compound & symmetry & system & functional & remark & result \\
\hline
CuNi₉Nb₂ & P4/mmm, #123 & substitutional vanadium on the niobium site, substituted fraction x = 1/8 & PET-MAD-S 1.6 (machine-learned potential) & - & substitution energy E_sub 0.09 eV \\
Sn₄CuAuNi₂ & P3̄m1, #164 & (101̄0) slab, t_film = 10.5 Å & DFT (r2SCAN) & - & density of states within about 0.2 eV of the Fermi energy 0.527 states/eV per atom \\
Sc2Au3In & P-3m1 & (10-10) surface, 12.3 Å film & hybrid DFT (HSE06) & - & density of states within about 0.2 eV of the Fermi energy 0.395 states/eV per atom \\
Pt3S4 & Pm-3n & - & DFT (r2SCAN) & - & enthalpy of formation -0.20 eV atom⁻¹ \\
TlInB2O6 & R-3 & - & DFT (r2SCAN) & - & hole effective mass mh* harmonically averaged over directions 1.486 m_0; mixing energy relative to InBO₃ and TlBO₃ in the R3̄c structure -1.446 meV atom⁻¹ \\
Nb₂FeO₆ & C2/m, #12 & - & SevenNet-0 (machine-learned potential) & - & frequency of the lowest Γ-point optical mode (negative values denote imaginary frequencies) 81.68 1/cm \\
PbPtAsO₆ & P312, #149 & Cuᵢ⁰ center, 27-atom simulation cell & DFT-PBEsol & - & density of states within about 0.4 eV of the Fermi energy 0.328 states/eV per atom; DOS spin polarization near EF -11.64 %; M_tot per cell 0.563 μB; largest local magnetic moment (spin contribution) 0.274 μB \\
BaAgF6 & R-3m & - & DFT (r2SCAN) & - & enthalpy of formation -2.24 eV atom⁻¹ \\
PtS & P4₂/mmc, #131 & Ag_Pt center, substituted fraction x = 1/16 & TASK & doubtful: the moment doesn't fit the electron count, so bands are partly filled on this k-mesh & M_tot per cell 0.778 μB; largest local magnetic moment (spin contribution) 0.170 μB \\
Hf₅Si₄ & P6₃/mcm, #193 & As_Si center (8-fold site), 6.25% As doping & DFT (r2SCAN) & - & density of states within about 0.4 eV of the Fermi energy 0.374 states/eV per atom \\
In₄Rh₅Mn & P4/mmm, #123 & (110) slab, t_film = 8.9 Å & optB88-vdW & - & E_vac − EF 4.59 eV \\
Sn₂NiLa₆ & Fm3̄m, #225 & - & PET-OMat-S (machine-learned potential) & without LO-TO splitting & top zone-centre optical mode 169 1/cm \\
Hf2CS & R3m & - & HSEsol & - & density of states within about 0.4 eV of the Fermi energy 0.114 states/eV per atom \\
HgPd₅Se & P4/mmm, #123 & - & vdW-DF & - & density of states within about 0.4 eV of the Fermi energy 0.371 states/eV per atom \\
NbWSi3C5 & P3m1 & neutral Si vacancy (site 3 of 3), 40-atom cell, from the pure elements & PET-OMAD-S (machine-learned potential) & - & E_f 6.36 eV \\
W₂Ba₃O₉ & R3̄c, #167 & Ir_W center, substituted fraction x = 1/4 & hybrid DFT (HSE06) & doubtful & computed widest gap in the density of states around EF 2.537 eV \\